transition-state theory with Eckart tunneling on CCSD(T)//ωB97X-D3(BJ) run on the gas-phase oxidative addition Pt(CH3)2 + N2H4 → Pt(CH3)2(NH2)2 (remark: the same calculation in ωB97M-V missed its lab check on rates; spin-contaminated; may be far slower at low pressure; its basis overbinds saddles with such heavy atoms, so the barrier is probably too low) finished: log10 of the rate constant in cm³ molecule⁻¹ s⁻¹ (100 °C, high-pressure limit) = -19.4, log10 of the rate constant in cm³ molecule⁻¹ s⁻¹ (200 °C, high-pressure limit) = -18.3, log10 of the rate constant in cm³ molecule⁻¹ s⁻¹ (300 °C, high-pressure limit) = -17.6, log10 of the rate constant in cm³ molecule⁻¹ s⁻¹ (400 °C, high-pressure limit) = -17.0
transition-state theory with Eckart tunneling on PBE0-D3(BJ)//ωB97X-D3(BJ) run on gas-phase abstraction Ir(acac)(cod) + H → Ir(CH3C(O)CHC(CH2)O)(cod) + H2, acac: acetylacetonate, cod: 1,5-cyclooctadiene (remark: not checked against measurements) finished: log10 of the rate constant in cm³ molecule⁻¹ s⁻¹ (100 °C, high-pressure limit) = -12.8, log10 of the rate constant in cm³ molecule⁻¹ s⁻¹ (200 °C, high-pressure limit) = -12.4, log10 of the rate constant in cm³ molecule⁻¹ s⁻¹ (300 °C, high-pressure limit) = -12.1, log10 of the rate constant in cm³ molecule⁻¹ s⁻¹ (400 °C, high-pressure limit) = -11.8
transition-state theory with Eckart tunneling on r2SCAN-D4//ωB97X-D3(BJ) run on oxidative addition (OA) of gaseous CH4 to gaseous Ir(acac)(CO)2 giving gaseous IrH(acac)(CH3)(CO)2, acac: acetylacetonate (remark: the same calculation in ωB97M-V missed its lab check on rates; may be far slower at low pressure) finished: log10 of the rate constant in cm³ molecule⁻¹ s⁻¹ (100 °C, high-pressure limit) = -34.7, log10 of the rate constant in cm³ molecule⁻¹ s⁻¹ (200 °C, high-pressure limit) = -29.9, log10 of the rate constant in cm³ molecule⁻¹ s⁻¹ (300 °C, high-pressure limit) = -26.8, log10 of the rate constant in cm³ molecule⁻¹ s⁻¹ (400 °C, high-pressure limit) = -24.6
transition-state theory with Eckart tunneling on PW6B95-D3(BJ)//ωB97X-D3(BJ) run on gas-phase reaction CH3CH2SH + Si(OCH3)(OSiH3)3 → Si(OH)(OSiH3)3 + CH3CH2SCH3, second reactant: a molecular model of a methoxy group; surface modeled: silica (remark: not checked against measurements) finished: log10 of the rate constant in cm³ molecule⁻¹ s⁻¹ (100 °C, high-pressure limit) = -54.0, log10 of the rate constant in cm³ molecule⁻¹ s⁻¹ (200 °C, high-pressure limit) = -46.0, log10 of the rate constant in cm³ molecule⁻¹ s⁻¹ (300 °C, high-pressure limit) = -40.8, log10 of the rate constant in cm³ molecule⁻¹ s⁻¹ (400 °C, high-pressure limit) = -37.0
transition-state theory with Eckart tunneling on ωB97M-V//ωB97X-D3(BJ) run on protolytic elimination of HI from MoO2I2 + HCl to form MoO2ClI in the gas phase (remark: this method missed its lab check on rates) finished: log10 of the rate constant in cm³ molecule⁻¹ s⁻¹ (100 °C, high-pressure limit) = -22.2, log10 of the rate constant in cm³ molecule⁻¹ s⁻¹ (200 °C, high-pressure limit) = -20.3, log10 of the rate constant in cm³ molecule⁻¹ s⁻¹ (300 °C, high-pressure limit) = -19.0, log10 of the rate constant in cm³ molecule⁻¹ s⁻¹ (400 °C, high-pressure limit) = -18.1
transition-state theory with Eckart tunneling on PW6B95-D3(BJ)//ωB97X-D3(BJ) run on ZnCl + SiCl4 abstraction channel of the gas-phase ZnCl2 + SiCl3 reaction finished: log10 of the rate constant in cm³ molecule⁻¹ s⁻¹ (100 °C, high-pressure limit) = -15.2, log10 of the rate constant in cm³ molecule⁻¹ s⁻¹ (200 °C, high-pressure limit) = -14.9, log10 of the rate constant in cm³ molecule⁻¹ s⁻¹ (300 °C, high-pressure limit) = -14.7, log10 of the rate constant in cm³ molecule⁻¹ s⁻¹ (400 °C, high-pressure limit) = -14.5
transition-state theory with Eckart tunneling on r2SCAN-D4//ωB97X-D3(BJ) run on gas-phase reaction WCl5 + cyclo[OSiH2OSiH2] → W(OSiH2OSiH2Cl)Cl4, second reactant: a molecular model of a siloxane ring of two Si; surface modeled: silica (remark: not checked against measurements; overstated, as the saddle lies below the reactants; strong spin-orbit coupling is left out) finished: log10 of the rate constant in cm³ molecule⁻¹ s⁻¹ (100 °C, high-pressure limit) = -9.6, log10 of the rate constant in cm³ molecule⁻¹ s⁻¹ (200 °C, high-pressure limit) = -9.8, log10 of the rate constant in cm³ molecule⁻¹ s⁻¹ (300 °C, high-pressure limit) = -10.3, log10 of the rate constant in cm³ molecule⁻¹ s⁻¹ (400 °C, high-pressure limit) = -10.9
transition-state theory with Eckart tunneling on PW6B95-D3(BJ)//ωB97X-D3(BJ) run on homogeneous gas reaction in which RuCl2(CO)2 oxidatively adds HCl to afford RuHCl3(CO)2 (remark: the same calculation in ωB97M-V missed its lab check on rates; may be far slower at low pressure) finished: log10 of the rate constant in cm³ molecule⁻¹ s⁻¹ (100 °C, high-pressure limit) = -23.6, log10 of the rate constant in cm³ molecule⁻¹ s⁻¹ (200 °C, high-pressure limit) = -21.4, log10 of the rate constant in cm³ molecule⁻¹ s⁻¹ (300 °C, high-pressure limit) = -19.9, log10 of the rate constant in cm³ molecule⁻¹ s⁻¹ (400 °C, high-pressure limit) = -18.8